DFT results

NH3 adsorbed on α-cristobalite SiO2(101) with 4.9 Cl per nm², coverage 0.61 per nm², intact
functional: ωB97M-V//r²SCAN+rVV10
remark: not checked against measurements
adsorption energy, negative when adsorption is favourable: -0.30 eV

Al(NMe2)3 adsorbed on Si(100)-(2×1), with one OH and one H on each dimer, and every OH on the same side of the row, non-dissociative adsorption, θ = 0.85 nm⁻²
functional: HSE06-D3//r²SCAN+rVV10
remark: not checked against measurements; counts from the monomer, though the vapour can be largely dimers; at best metastable, as a reacted form is lower in r2SCAN+rVV10
adsorption energy, negative when adsorption is favourable: -1.56 eV

BuPO3H2 adsorbed on hydroxylated α-Al2O3(0001), with 15.3 bridging OH per nm², non-dissociative adsorption, θ = 0.73 nm⁻²
functional: rev-vdW-DF2//r²SCAN+rVV10
remark: not checked against measurements
adsorption energy, negative when adsorption is favourable: -1.45 eV